DFT results

r2SCAN run on Y2Pd3AlSi4 (space group P-4m2) finished: lightness (L*) = 75, a* value = -2, CIELAB b* (+ yellow, − blue) = 2, chroma C* = 3
r2SCAN run on BaIr (space group P63/mmc) finished: lightness (L*) = 73, a* value = 5, CIELAB b* (+ yellow, − blue) = -3, chroma C* = 6
r²SCAN+rVV10 run on La2SnSb4 (space group P-4m2) finished: lightness (L*) = 72, a* value = 0.00, CIELAB b* (+ yellow, − blue) = -5, chroma C* = 5
r2SCAN run on CaY2GeC (space group P4/mmm) finished: lightness (L*) = 70, a* value = 1, CIELAB b* (+ yellow, − blue) = 2, chroma C* = 2
r2SCAN run on Ba2MgZn3In4 (space group P-4m2) finished: lightness (L*) = 78, a* value = 2, CIELAB b* (+ yellow, − blue) = -2, chroma C* = 3
r2SCAN run on LaMgCoGa2 (space group P4/mmm) finished: lightness (L*) = 76, a* value = 0.00, CIELAB b* (+ yellow, − blue) = 1, chroma C* = 1
r2SCAN run on TiMo4 (space group R-3m) finished: lightness (L*) = 82, a* value = -1, CIELAB b* (+ yellow, − blue) = 1, chroma C* = 1
r2SCAN run on Ir5B4 (space group P63/mmc) finished: lightness (L*) = 74, a* value = 3, CIELAB b* (+ yellow, − blue) = -2, chroma C* = 4